Computed values

crystal  case  theory  remark  wave number (harmonic) [cm-1]
(101) surface of α-cristobalite SiO$_2$ with 4.9 Q³ silanols/nm²  band of the O-H stretch of weakly hydrogen-bonded OH bonded to Al and Si (one mode per cell) at the reacting site before the step Al-O-H* + Hf(NMe2)4 → Al-O-Hf(NMe2)3* + HNMe2 (earlier: AlMe3 monomer binds at O-H and loses Me as CH4, then H2O replaces the grafted group's Me with OH, releasing CH4 (twice)), 1.6 nm² cell  rev-vdW-DF2  such values missed their lab check in r2SCAN+rVV10  3426